Computed values

Within HSE06, Ag2 S3 Si1 (space group Cc, No. 9) is found to have a theoretical smallest direct gap of 2.471 eV. Cd1 Mg2 Te6 Zn3 (space group P3m1, No. 156) was studied in HLE17, where its orientationally averaged effective hole mass (harmonic average) equals 0.483 m0. Within PBEsol, 1T-PdTe2 (+2% [11-20] uniaxial strain, lateral dimensions fixed) (remark: without LO-TO splitting) is found to have a top zone-centre optical mode of 180 cm⁻¹. Within LDA, Pd2 Sb2 Y1 Zr1 (space group P-3m1, No. 164) is found to have a formation energy per atom of -0.91 eV per atom. Ag3 Pd4 (space group I4/mmm, No. 139) was studied in LDA, where its DOS within ~0.2 eV of EF equals 0.859 states/eV per atom. ordered CuIn0.5Al0.5S2 (space group I-42m, No. 121) (uniaxially strained by -4.5% along [001]) was studied in HSE06, where its volume per atom equals 19.7 Å3/atom. Within N12, Ag1 Ga1 Ge5 (space group P4/mmm, No. 123) is found to have a DOS within ~0.2 eV of EF of 0.344 states/eV per atom. Within SevenNet-l3i5 (machine-learned potential), Cu1 Hf1 Nb1 Ti1 (space group P4mm, No. 99) (remark: doubtful: it relaxed to a cell whose proportions differ from the given one's by over 8%) is found to have a c44 of 40.90 GPa, a VRH Poisson's ratio of 0.392, a vL (polycrystal) of 4.333 km/s, an aggregate shear-wave velocity VS of 1.830 km/s and an elastic Debye temperature θD of 238.2 K. CsRb2Au3As2 (space group R-3m) was studied in r2SCAN, where its theoretical smallest direct gap equals 1.541 eV. Within vdW-DF2, Bi1 Sc1 Zr1 (space group P4/nmm, No. 129) is found to have a volume per atom of 26.7 Å3/atom. Within PBEsol, Mo3Ir (space group Pm-3n) (-1% uniaxial strain along [111]) is found to have a lowest optical phonon frequency at Γ (imaginary shown as negative) of 88.82 cm⁻¹. C1 Mo3 N1 Zr1 (space group Imm2, No. 44) was studied in SevenNet-0 (machine-learned potential), where its polycrystalline shear modulus in the Voigt-Reuss-Hill approximation equals 109.2 GPa, its Young's modulus (Voigt–Reuss–Hill average) equals 286.4 GPa, its VRH Poisson's ratio equals 0.312, its vL (polycrystal) equals 6.889 km/s, its aggregate shear-wave velocity VS equals 3.604 km/s and its elastic Debye temperature θD equals 506.1 K. Within PBEsol, ordered Ga0.6In0.4P0.8Sb0.2 (space group Imm2, No. 44) is found to have an elastic Debye temperature θD of 318.8 K. Within PBEsol, Ge1 La1 Na1 O4 (space group P4/nmm, No. 129) (constrained to the NaLaHfO4 lattice) is found to have a lowest optical phonon frequency at Γ (imaginary shown as negative) of -55.29 cm⁻¹. Within HSE06, Mg2 Pd2 Sc1 (space group C2/m, No. 12) (uniaxially strained by -0.8% along [001]) (remark: without LO-TO splitting) is found to have a top zone-centre optical mode of 276 cm⁻¹. Within HSE06, ordered Mg0.25Cd0.75Te0.5S0.5 (space group Fmm2, No. 42) is found to have a volume per atom of 29.5 Å3/atom.